Calculated properties

At the optB88-vdW//rev-vdW-DF2 level, the reaction NH3* → NH2* + H* on Rh(111) precovered with 1.9 (EtCp) per nm² (1.57 nm² cell) (remark: not checked against measurements) shows a reaction energy (each species adsorbed separately) of 0.04 eV.

At the HSE06-D3(BJ)//r2SCAN+rVV10 level, the etch step Br2(g) → Br (on 1 Hf and 1 O) + Br (on 1 Hf) (Br2 breaking its Br-Br bond) on adsorbate-free amorphous HfO2 (1.19 nm² surface cell) (remark: not checked against measurements; one patch of a glass that a learned potential made) shows a reaction energy (from the separated reactants to the product) of -1.24 eV and an energy of the same dissociation (from the separated reactants to its lowest product found, which may be bonded otherwise than in the equation) of -1.72 eV.

At the RPBE//rev-vdW-DF2 level, SiH3CH3* → CH3* + SiH3* on iPr-amd-precovered (1.3 nm⁻²) Ni/Si-terminated NiSi(111) (1.54 nm² cell, iPr-amd: N,N'-diisopropylacetamidinate) (remark: not checked against measurements; an adsorbed state may be short-lived) shows a reaction energy (each species adsorbed separately) of -0.65 eV.

At the RPBE//rev-vdW-DF2 level, the reaction Hf(CH3)(NH3)Cp2* → Hf(CH3)(NH2)Cp2* + H* on Hf/N-terminated HfN(100) (remark: this method puts whole depositions too far uphill) shows a reaction energy (each species adsorbed separately) of -1.37 eV.

At the RPBE//rev-vdW-DF2 level, the elementary step IrO(chd)(ads) → Ir(chd)(ads) + O(ads) on Ir(100) (chd: 1,3-cyclohexadiene) (remark: this method puts whole depositions too far uphill) shows a reaction energy (each species adsorbed separately) of -0.66 eV.

According to rev-vdW-DF2, *CH3CH2CH3 → *CH3CHCH3 + *H on the Si/Ti-terminated Ti5Si3(0001) facet (remark: not checked against measurements; the program warned about an electronic state) has a reaction energy (each species adsorbed separately) of -1.77 eV.

According to RPBE//rev-vdW-DF2, the reaction RuCl2(CO)2* → RuCl(CO)2* + Cl* on Al/Ru-terminated RuAl(110) (remark: this method puts whole depositions too far uphill) has a reaction energy (each species adsorbed separately) of -0.24 eV.

According to RPBE//rev-vdW-DF2, the reaction AlH(dmap)* → Al(dmap)* + H* on Al-terminated Ni2Al3(10-11) (dmap: 1-dimethylamino-2-propoxide) (remark: this method puts whole depositions too far uphill) has a reaction energy (each species adsorbed separately) of -0.06 eV.

At the r2SCAN+rVV10 level, the reaction Sn-O + H2 → Sn-H + H-O of one molecule with one Sn-O bond in SnO2 with an amorphous structure (at one typical bond) (remark: this method missed its lab check on reaction energies; a learned potential made the glass; the search is unsure in glasses with a metal; reducing the cations instead may be far more favourable; many such bonds gave no path; the attacked bond doesn't fully break) shows a reaction energy (from the free gas and the empty glass, negative if favourable) of 1.07 eV.

According to r2SCAN+rVV10//rev-vdW-DF2, CH3CCH* → CH2CCH* + H* on the Al-terminated NiAl(100) surface (remark: not checked against measurements) has a reaction energy (each species adsorbed separately) of -0.40 eV.

At the r2SCAN+rVV10//rev-vdW-DF2 level, the reaction CH3C(C)CH3* → CH3C(C)CH2* + H* on Al-terminated D023-ZrAl3(110) (remark: not checked against measurements) shows a reaction energy (each species adsorbed separately) of 0.21 eV.

According to optB88-vdW//rev-vdW-DF2, AlH3I(ads) → AlH2I(ads) + H(ads) on Al/Cu-terminated θ-CuAl2(101) (remark: this method puts whole depositions too far uphill) has a reaction energy (each species adsorbed separately) of -0.29 eV.